DFT results

WSc2Y4O12 (space group P1) | r2SCAN+rVV10 | formation energy referenced to the R-3 phases of Sc6WO12 and Y6WO12 12.13 meV per atom
SnCsH (space group Ama2), +1.5% [010]/[100] shear strain | DFT-PBEsol | strain energy 0.051 meV per atom | shear stress τ 0.034 GPa
AgRbS (space group P63/mmc) | DFT (LDA) | formation energy -0.73 eV per atom
W3V2TaC3 (space group P3m1), keeping the TaNb2W3C3 lattice | DFT-HSE06 | calculated band gap E_g 0.00 eV
CaSiF6 (calcium silicofluoride) (space group Fm-3m) | PET-MAD-S 1.6 (machine-learned potential) | bulk modulus K 70 GPa
Cd4ZnS2Se3 (space group R3m), +2% equibiaxial strain in (0001) | Stillinger-Weber (force field) | strain energy 8.058 meV per atom | mean in-plane normal stress in the tension-positive convention 2.487 GPa
VHf2S2Se3Te (space group Cm) | r2SCAN+D3(BJ) | crystallographic density D_x 6.553 g/cm3 | average distance from each atom to its closest neighbor 2.545 Å | cell length a 18.55 Å | lattice parameter b 3.495 Å | lattice constant c 6.866 Å | β (conventional cell) 107.7 °
HgAg2GeTe4 (space group I-42m), keeping the Ag2HgSnTe4 lattice | PET-OMat-S (machine-learned potential) | lowest zone-center optical phonon frequency (negative if imaginary) 27.98 cm⁻¹